Calculated properties

Crystal	Method	Remark	Result
melt-quenched amorphous In0.42Sn0.27Ge0.18Si0.13O1.79	r2SCAN+rVV10	a learned potential made the glass	mass density (ρ) 5.868 g cm⁻³; modulus of elasticity 102 GPa; mean coordination of the cations 5.33; mean bond length ⟨d⟩ 2.025 Å; formation energy E_f -1.92 eV per atom
amorphous Ge27As23Se44S6	r2SCAN with HSE06's shift	a learned potential made the glass; this method failed a lab check: Tauc gap, between like materials	computed Tauc band gap 1.35 eV
amorphous Sn76In12Ga6Zn6 oxide	r2SCAN with HSE06's shift	a learned potential made the glass	computed Tauc band gap 2.20 eV; RI at 633 nm 2.085
melt-quenched amorphous Zr0.54Hf0.23Mg0.23O1.77	r2SCAN with HSE06's shift	a learned potential made the glass	computed Tauc band gap 5.23 eV; RI at 633 nm 2.071